compound  symmetry  theory  result
Ta₄TiTl₃  Cmmm  PET-OMat-S (machine-learned potential)  Voigt–Reuss–Hill shear modulus 49.80 GPa; VRH-averaged elastic modulus E 133.2 GPa; Γ-point frequency of the computational cell's topmost phonon branch 259.8 cm^-1; Hill-averaged Poisson ratio 0.337; v_L (polycrystal) 3.717 km/s; transverse elastic wave velocity in the polycrystal 1.843 km/s
Cu₃AuIn₅Sn₃  Cm  MACE-MPA-0 (machine-learned potential)  Voigt–Reuss–Hill shear modulus 17.24 GPa; VRH-averaged elastic modulus E 47.12 GPa; Γ-point frequency of the computational cell's topmost phonon branch 141.8 cm^-1; mixing energy relative to Au₄In₅Sn₃ and Cu₄In₅Sn₃ in the I4̄2m structure 3.283 meV/atom; Hill-averaged Poisson ratio 0.367; v_L (polycrystal) 3.221 km/s
LaPt₄Ga₆  P6̄m2  SevenNet-0 (machine-learned potential)  Voigt–Reuss–Hill shear modulus 18.55 GPa; VRH-averaged elastic modulus E 52.89 GPa; single-crystal elastic constant C11 135.4 GPa; single-crystal elastic constant C12 102.5 GPa; single-crystal elastic constant C13 112.3 GPa; single-crystal elastic constant C33 146.9 GPa
ordered ZnP₀.₅Sb₀.₇₅As₀.₇₅  P1  PET-OMAD-S (machine-learned potential)  Voigt–Reuss–Hill shear modulus 24.17 GPa; VRH-averaged elastic modulus E 63.79 GPa; Γ-point frequency of the computational cell's topmost phonon branch 345.9 cm^-1; mixing energy relative to Zn₂PSb₃ and Zn₂PAs₃ in the Cmc21 structure -4.607 meV/atom; Hill-averaged Poisson ratio 0.320; v_L (polycrystal) 4.160 km/s
ordered SrAs₁.₅P₁.₅  Cm  MACE-MPA-0 (machine-learned potential)  Voigt–Reuss–Hill shear modulus 24.75 GPa; VRH-averaged elastic modulus E 63.41 GPa; Γ-point frequency of the computational cell's topmost phonon branch 280.2 cm^-1; mixing energy relative to SrP₃ and SrAs₃ in the C2/m structure 31.04 meV/atom; Hill-averaged Poisson ratio 0.281; v_L (polycrystal) 4.356 km/s
TaNb₃Mo  P1̄  MACE-MPA-0 (machine-learned potential)  Voigt–Reuss–Hill shear modulus 35.03 GPa; VRH-averaged elastic modulus E 99.32 GPa; Hill-averaged Poisson ratio 0.417; v_L (polycrystal) 4.865 km/s; transverse elastic wave velocity in the polycrystal 1.831 km/s; Debye temperature from elastic constants 237.5 K
ScHfIr₂  P4/mmm  PET-MAD-S 1.6 (machine-learned potential)  Voigt–Reuss–Hill shear modulus 57.10 GPa; VRH-averaged elastic modulus E 152.8 GPa; single-crystal elastic constant C11 201.8 GPa; single-crystal elastic constant C12 107.5 GPa; single-crystal elastic constant C13 146.2 GPa; single-crystal elastic constant C33 249.6 GPa
CoNi₂Pt₂Pd  I4̄m2  PET-OMat-S (machine-learned potential)  Voigt–Reuss–Hill shear modulus 75.93 GPa; VRH-averaged elastic modulus E 201.5 GPa; Γ-point frequency of the computational cell's topmost phonon branch 239.2 cm^-1; Hill-averaged Poisson ratio 0.327; v_L (polycrystal) 4.589 km/s; transverse elastic wave velocity in the polycrystal 2.328 km/s
SrCa₅HfO₈  Immm  MACE-MPA-0 (machine-learned potential)  Voigt–Reuss–Hill shear modulus 65.46 GPa; VRH-averaged elastic modulus E 161.1 GPa; Γ-point frequency of the computational cell's topmost phonon branch 586.6 cm^-1; mixing energy relative to Sr₆HfO₈ and Ca₆HfO₈ in the Fm3̄m structure 14.24 meV/atom; Hill-averaged Poisson ratio 0.231; v_L (polycrystal) 6.587 km/s
Rb2TeSe2  Cmc21  MACE-MPA-0+D3(BJ) (machine-learned potential)  Voigt–Reuss–Hill shear modulus 8.88 GPa; VRH-averaged elastic modulus E 22.97 GPa; Hill-averaged Poisson ratio 0.293; v_L (polycrystal) 2.654 km/s; transverse elastic wave velocity in the polycrystal 1.436 km/s; Debye temperature from elastic constants 145.6 K
InGa3As2Sb2  Cmm2  GAM  Voigt–Reuss–Hill shear modulus 28.52 GPa; VRH-averaged elastic modulus E 69.42 GPa; Hill-averaged Poisson ratio 0.217; empirically estimated Vickers hardness 4.307 GPa
MnPd₄Al₅  P4/mmm  SevenNet-0 (machine-learned potential)  Voigt–Reuss–Hill shear modulus 30.97 GPa; VRH-averaged elastic modulus E 86.31 GPa; single-crystal elastic constant C11 151.5 GPa; single-crystal elastic constant C12 124.9 GPa; single-crystal elastic constant C13 127.9 GPa; single-crystal elastic constant C33 153.7 GPa